Simulation summary

According to RPBE//rev-vdW-DF2, *CH<sub>2</sub>NH<sub>2</sub> → *CH<sub>2</sub> + *NH<sub>2</sub> on the Al-terminated (100) facet of NiAl has an activation energy from the adsorbed reactant of 1.28 eV. According to RPBE//rev-vdW-DF2, the reaction Rh(hfac)(CO)2* → Rh(CO)2* + hfac* on Rh(211) precovered with 4.5 Si per nm² (1.78 nm² cell, hfac: hexafluoroacetylacetonate) (remark: DFT didn't follow the whole path) has an activation energy from the adsorbed reactant of 0.32 eV and a transition-state energy referenced to the vapour-phase reactant of -0.09 eV. At the r²SCAN+rVV10//rev-vdW-DF2 level, the elementary step AlI<sub>3</sub>* → AlI<sub>2</sub>* + I* on CoAl(110) (Al/Co termination) precovered with 3.3 I nm⁻² (supercell area of 0.91 nm²) (remark: the same calculation in rev-vdW-DF2 missed its lab check on clean surfaces' barriers; the slab's lower magnetic state isn't used) shows an activation energy from the adsorbed reactant of 0.24 eV, a transition-state energy referenced to the vapour-phase reactant of -2.69 eV and a ΔE<sub>TS</sub> relative to the clean surface (gas-phase reference for both) of 1.02 eV. At the rev-vdW-DF2 level, the reaction AlH(Me-amd)* → AlH* + Me-amd* on Al-terminated Ni2Al3(10-11) (Me-amd: N,N'-dimethylacetamidinate) (remark: this method missed its lab check) shows an activation energy from the adsorbed reactant of 0.74 eV. According to optB88-vdW//rev-vdW-DF2, the reaction Al(hfac)I* → Al(hfac)* + I* on Al/Cu-terminated η2-CuAl(001) (axes b < c < a) (hfac: hexafluoroacetylacetonate) (remark: the same calculation in rev-vdW-DF2 missed its lab check) has an activation energy from the adsorbed reactant of 0.44 eV. At the rev-vdW-DF2 level, the splitting of an adsorbed CCHCHC molecule into 2 CHC adspecies on Ir(100) (remark: this method missed its lab check) shows an activation energy from the adsorbed reactant of 1.30 eV. According to RPBE//rev-vdW-DF2, the reaction Ru(chd)(CO)3* → Ru(chd)(CO)2* + CO* on Ru(0001) precovered with 3.8 CO per nm² (1.59 nm² cell, chd: 1,3-cyclohexadiene) has an activation energy from the adsorbed reactant of 0.07 eV, a transition-state energy referenced to the vapour-phase reactant of -0.74 eV and a ΔE<sub>TS</sub> relative to the clean surface (gas-phase reference for both) of 0.32 eV. At the rev-vdW-DF2 level, the conversion of surface-bound cyclo[C(CH<sub>3</sub>)(SiH)CHCHCHCH] to surface-bound cyclo[C(CH<sub>3</sub>)(Si)CHCHCHCH] and one hydrogen adatom on the scandium/silicon-terminated (010) face of ScSi (cell edges c < a < b) (remark: this method missed its lab check) shows an activation energy from the adsorbed reactant of 0.48 eV.